BiCuPtS2 (Cmc21, no. 36), neutral S monovacancy by r2SCAN → change in net magnetic moment per vacancy 0.00 μB
Ba3In2O6 (I4/mmm, no. 139), neutral O monovacancy by r2SCAN → change in net magnetic moment per vacancy 0.00 μB
pseudowollastonite-type strontium metasilicate, neutral Si monovacancy by r2SCAN+rVV10 → change in net magnetic moment per vacancy 2 μB
B-niobium pentoxide, neutral O monovacancy by r2SCAN → change in net magnetic moment per vacancy 0.54 μB
Ca3Ag3Ga8 (Immm, no. 71), neutral Ga monovacancy by r2SCAN → change in net magnetic moment per vacancy 0.00 μB
MgMnTe2 (R3m, no. 160), neutral Te monovacancy by r2SCAN+rVV10 → change in net magnetic moment per vacancy 0.00 μB
HgMoO4 (C2/c), neutral O vacancy by r2SCAN → change in net magnetic moment per vacancy 0.00 μB
RuTeSe (P213, no. 198), neutral Se monovacancy by r2SCAN+rVV10 → change in net magnetic moment per vacancy 0.00 μB
HfTiN (Cmmm, no. 65), neutral N monovacancy by r2SCAN → change in net magnetic moment per vacancy 0.00 μB
La3Ru2Sn3 (C2/m, no. 12), neutral Sn monovacancy by r2SCAN → change in net magnetic moment per vacancy 0.00 μB
HgCd3Te4 (I-42m, no. 121), neutral Cd monovacancy by r2SCAN+rVV10 → change in net magnetic moment per vacancy 0.00 μB
spinel CdSc2S4, neutral S monovacancy by r2SCAN → change in net magnetic moment per vacancy 0.00 μB
CaZrN2 (R-3m, no. 166), neutral Ca monovacancy by r2SCAN → change in net magnetic moment per vacancy 0.00 μB
CaTi(BO3)2 (R-3, no. 148), neutral O monovacancy by HSE06 → change in net magnetic moment per vacancy 0.00 μB
AgTaO3 (R-3c), neutral O vacancy by r2SCAN → change in net magnetic moment per vacancy 0.00 μB
Pb3ZrTi2O9 (Pmm2, no. 25), neutral Pb monovacancy by r2SCAN → change in net magnetic moment per vacancy 0.00 μB
ScZr3N4 (Cmmm, no. 65), neutral N monovacancy by r2SCAN → change in net magnetic moment per vacancy 0.00 μB
SrAlSi5O2N7 (P1), neutral N vacancy by r2SCAN → change in net magnetic moment per vacancy 1 μB
Zr3SnO8 (P2), neutral Zr vacancy by r2SCAN → change in net magnetic moment per vacancy 2 μB
Y3Ag4Al4 (Immm), neutral Al vacancy by r2SCAN → change in net magnetic moment per vacancy 0.00 μB
Ta6MnAl6 (R-3m, no. 166), neutral Ta monovacancy by r2SCAN → change in net magnetic moment per vacancy 0.12 μB
Ba3NiTa2O9 (P-3m1), neutral O vacancy by r2SCAN+U → change in net magnetic moment per vacancy 0.00 μB
MnSc3O6 (R-3, no. 148), neutral O monovacancy by r2SCAN → change in net magnetic moment per vacancy 2 μB
manganese aluminate spinel (Fd-3m, no. 227), neutral O monovacancy by r2SCAN → change in net magnetic moment per vacancy 0.00 μB